Q: What does DFT (r2SCAN) give for Tl2CaOsO6 [C2/m]?
A: The energy above hull is 0.0 meV/atom, the cohesive energy is 4.64 eV/atom, the density is 8.41 g/cm³ and the formation energy with spin-orbit coupling is -1.459 eV/atom.